First-principles data

| compound | symmetry | theory | volume [Å³ per atom] |
|---|---|---|---|
| Be3HgS3Se | Pmm2 | r2SCAN | 17.6 |